| formula | symmetry | system | functional | remark | result |
|---|---|---|---|---|---|
| ZnTe (zinc telluride) | - | Sb substituting for Zn, total magnetic moment 1 μB for q = +2 and 0 μB for q = +1 | DD-r²SCAN | such values missed their lab check | emission FWHM at 0 K for electron capture in charge state +2 0.14 eV |
| diamond (carbon) | - | interstitial B, M_tot = 0 μ_B at q = +1, M_tot = 1 μ_B at q = 0, metastable state at q = +1 | DD-r²SCAN | such values missed their lab check | emission FWHM at 0 K for electron capture in charge state +1 0.25 eV; emission linewidth at 0 K for hole capture by the 0 charge state 0.25 eV |
| cuprite cuprous oxide | - | Cl substituting for O, M_tot = 1 μ_B at q = 0, M_tot = 0 μ_B at q = -1, metastable state at q = 0 | DFT (r2SCAN) | it has rearranged away from the named sites; one charge is never the lowest (negative U); such values missed their lab check | emission FWHM at 0 K for electron capture in charge state 0 0.12 eV; emission linewidth at 0 K for hole capture by the -1 charge state 0.12 eV |
| zircon-type hafnium silicate | - | Ni substituting for Hf, total magnetic moment 3 μB for q = +1 and 2 μB for q = 0 | DD-r²SCAN | such values missed their lab check | emission FWHM at 0 K for electron capture in charge state +1 0.57 eV |
| 4H-SiC | P63mc | N on C's site next to a vacancy of C, on the hexagonal site of C and the quasi-cubic site of C, net spin 0 μB at charge +3 and 1 μB at charge +2, in a metastable form at charge +2 | DD-r²SCAN | the pair isn't bound at some charges; such values missed their lab check | emission FWHM at 0 K for electron capture in charge state +3 0.37 eV; emission linewidth at 0 K for hole capture by the +2 charge state 0.42 eV |
| Si (silicon) | - | Al substitutional adjacent to interstitial Ni, total magnetic moment 1 μB for q = 0 and 0 μB for q = -1 | HISS | such values missed their lab check | emission FWHM at 0 K for electron capture in charge state 0 0.10 eV; emission linewidth at 0 K for hole capture by the -1 charge state 0.11 eV |
| Si2N2O | Cmc21 | vanadium (V, which isn't a vacancy) on Si's site, net spin 0 μB at charge +1 and 1 μB at charge 0 | HISS | such values missed their lab check | emission FWHM at 0 K for electron capture in charge state +1 0.65 eV |
| AlN (aluminum nitride) | - | Zn substituting for Al adjacent to the N vacancy, total magnetic moment 0 μB for q = 0 and 1 μB for q = -1 | HISS | such values missed their lab check | emission linewidth at 0 K for hole capture by the -1 charge state 0.55 eV |
| alpha-Al2O3 | R-3c | Ge on Al's site next to a vacancy of O, net spin 0 μB at charge +1 and 1 μB at charge 0 | HISS | such values missed their lab check | emission FWHM at 0 K for electron capture in charge state +1 0.77 eV; emission linewidth at 0 K for hole capture by the 0 charge state 0.74 eV |
| β-silicon nitride | P6_3/m | B substituting for Si adjacent to the N vacancy, nitrogen site having 3 silicon neighbours, mean distance 1.73 Å, excess of spin-up over spin-down worth 0 μB at charge +2 and 1 μB at charge +1 | DD-r²SCAN | one charge is never the lowest (negative U); such values missed their lab check | emission FWHM at 0 K for electron capture in charge state +2 0.65 eV |
| zinc-blende GaAs | F-43m | O on As's site next to a vacancy of As, net spin 0 μB at charge 0 and 1 μB at charge -1 | HISS | one charge is never the lowest (negative U); the same atoms are lower as another defect; such values missed their lab check | emission linewidth at 0 K for hole capture by the -1 charge state 0.18 eV |
| HfZrO4 | Pc | C on O's site next to interstitial H, on the O site with 2 Hf + 1 Zr neighbours at a mean 2.11 Å, net spin 1 μB at charge 0 and 0 μB at charge -1, in a metastable form at charge -1 | hybrid DFT (HSE06) | one charge is never the lowest (negative U); such values missed their lab check | emission FWHM at 0 K for electron capture in charge state 0 0.51 eV |
| zinc-blende ZnS | F-43m | Au on Zn's site, net spin 1 μB at charge 0 and 0 μB at charge -1 | DD-r²SCAN | such values missed their lab check | emission FWHM at 0 K for electron capture in charge state 0 0.18 eV; emission linewidth at 0 K for hole capture by the -1 charge state 0.16 eV |
| alpha-quartz silica | - | Mg substituting for Si adjacent to P substituting for Si, total magnetic moment 1 μB for q = 0 and 0 μB for q = -1 | DD-r²SCAN | such values missed their lab check | emission FWHM at 0 K for electron capture in charge state 0 0.72 eV; emission linewidth at 0 K for hole capture by the -1 charge state 0.66 eV |
| baddeleyite (zirconia) | - | interstitial C, M_tot = 1 μ_B at q = +3, M_tot = 0 μ_B at q = +2, metastable state at q = +3 | HISS | one charge is never the lowest (negative U); such values missed their lab check | emission FWHM at 0 K for electron capture in charge state +3 0.72 eV |
| GaN (gallium nitride) | - | Ca substituting for Ga adjacent to Cd substituting for Ga, M_tot = 1 μ_B at q = -1, M_tot = 0 μ_B at q = -2, metastable state at q = -2 | DD-r²SCAN | the pair isn't bound at some charges; such values missed their lab check | emission FWHM at 0 K for electron capture in charge state -1 0.39 eV; emission linewidth at 0 K for hole capture by the -2 charge state 0.35 eV |
| hexagonal La2O3 | P-3m1 | C on O's site, net spin 1 μB at charge -1 and 0 μB at charge -2 | HISS | the host also self-traps holes; such values missed their lab check | emission linewidth at 0 K for hole capture by the -2 charge state 0.42 eV |
| monoclinic HfO2 | P21/c | vacancy of O next to a vacancy of O, on the O site with 4 Hf neighbours at a mean 2.20 Å and the O site with 4 Hf neighbours at a mean 2.20 Å, net spin 1 μB at charge -1 and 0 μB at charge -2 | DFT (r2SCAN) | the spin is unsure; the host also self-traps holes; such values missed their lab check | emission linewidth at 0 K for hole capture by the -2 charge state 0.42 eV |
| InGaZnO4 | P2/m | N on O's site next to Zn on Ga's site, with its cations ordered, on the O site with 2 Ga + 2 Zn neighbours at a mean 2.03 Å, net spin 1 μB at charge -1 and 0 μB at charge -2 | HISS | the pair isn't bound at some charges; such values missed their lab check | emission linewidth at 0 K for hole capture by the -2 charge state 0.43 eV |
| cubic yttrium oxide | Ia-3 | Si substituting for Y, Y site in a shell of 6 O, mean radius 2.28 Å, charge states 0 and -1 with net moments of 1 μB and 0 μB respectively, the 0 state being metastable | HISS | it has rearranged away from the named sites; one charge is never the lowest (negative U); the host also self-traps holes; such values missed their lab check | emission linewidth at 0 K for hole capture by the -1 charge state 0.64 eV |
| BN | F-43m | Zn on B's site, net spin 2 μB at charge +1 and 1 μB at charge 0 | DD-r²SCAN | such values missed their lab check | emission FWHM at 0 K for electron capture in charge state +1 0.51 eV |
| Ge (germanium) | - | P substitutional adjacent to a Ge vacancy, total magnetic moment 1 μB for q = -2 and 0 μB for q = -3 | hybrid DFT (HSE06) | less sure for a partly filled level; such values missed their lab check | emission FWHM at 0 K for electron capture in charge state -2 0.07 eV; emission linewidth at 0 K for hole capture by the -3 charge state 0.06 eV |
| β-gallium oxide | C2/m | Bi substituting for Ga, gallium site having 6 oxygen neighbours, mean distance 2.00 Å, excess of spin-up over spin-down worth 0 μB at charge +2 and 1 μB at charge +1 | HISS | the host also self-traps holes; such values missed their lab check | emission linewidth at 0 K for hole capture by the +1 charge state 0.60 eV |
| MgO (magnesium oxide) | - | Sn substituting for Mg, total magnetic moment 1 μB for q = +1 and 0 μB for q = 0 | DD-r²SCAN | one charge is never the lowest (negative U); such values missed their lab check | emission FWHM at 0 K for electron capture in charge state +1 0.79 eV; emission linewidth at 0 K for hole capture by the 0 charge state 0.78 eV |
| rhombohedral perovskite lanthanum aluminate | - | Al vacancy, total magnetic moment 1 μB for q = -2 and 0 μB for q = -3 | DD-r²SCAN | one charge is never the lowest (negative U); such values missed their lab check | emission FWHM at 0 K for electron capture in charge state -2 0.59 eV |
| rutile tin dioxide | - | Co substituting for Sn, total magnetic moment 2 μB for q = +1 and 1 μB for q = 0 | hybrid DFT (HSE06) | the spin is unsure; such values missed their lab check | emission FWHM at 0 K for electron capture in charge state +1 0.43 eV |
| rutile germanium dioxide | P4_2/mnm | Cd substituting for Ge, total magnetic moment 1 μB for q = -1 and 0 μB for q = -2 | HISS | such values missed their lab check | emission FWHM at 0 K for electron capture in charge state -1 0.62 eV; emission linewidth at 0 K for hole capture by the -2 charge state 0.56 eV |
| tetragonal strontium titanate | - | Re substituting for Ti, total magnetic moment 1 μB for q = +2 and 2 μB for q = +1 | DFT (r2SCAN) | depends on the cell's size; may include a distortion of the host itself; such values missed their lab check | emission linewidth at 0 K for hole capture by the +1 charge state 0.49 eV |